Computed values

We ran HSE06 on an interstitial argon atom in InAlP₂ [P-4m2] (remark: the carriers may be the host's own; a lower state may be missing; a further charge may be stable; this method missed its lab check) and found that its highest stable defect charge state is 2 e and its lower limit of the stable charge states is 0.00 e.
We ran r²SCAN on an O atom (bonded to 1 In, 1 Ga and 1 Zn; 3.50 Å from the defect) at an O vacancy (charge 0; the missing O was bonded to 1 In, 2 Ga and 1 Zn; nearest metals In at 1.6 Å, Ga at 1.6 Å, Ga at 2.7 Å, Zn at 3.1 Å and Ga at 3.2 Å) in amorphous 3:2:1 indium-gallium-zinc oxide (remark: not checked against measurements; a learned potential made the glass; the structure isn't a minimum in HSE06; with the core hole its sign may differ) and found that its initial-state chemical shift of the O 1s binding energy from its mean in the defect-free film is -0.24 eV and its O 1s binding energy shift in the initial-state approximation, relative to the same atom without the defect is 0.13 eV.
We ran r²SCAN on an O atom (bonded to 1 In and 2 Ga; 3.66 Å from the defect) at interstitial H (charge +1; as a hydroxyl; nearest metals Ga at 2.2 Å, In at 2.6 Å, In at 2.6 Å, In at 2.7 Å and In at 2.7 Å) in amorphous In-Ga-O with In:Ga = 3:1 (remark: not checked against measurements; a learned potential made the glass; without the cell's charged background, about 0.2 eV higher per unit of positive charge; with the core hole its sign may differ) and found that its initial-state chemical shift of the O 1s binding energy from its mean in the defect-free film is 0.58 eV and its O 1s binding energy shift in the initial-state approximation, relative to the same atom without the defect is 0.15 eV.
When the reaction Ir(MeCp)(cod)* → Ir(cod)* + (MeCp)* on Ir(211) precovered with 7.7 O per nm² (1.82 nm² cell, cod: 1,5-cyclooctadiene) is calculated with optB88-vdW//rev-vdW-DF2 (remark: the same calculation in rev-vdW-DF2 missed its lab check on clean surfaces' barriers; an adsorbed state may be short-lived), the E_a from the adsorbed reactant is 0.49 eV.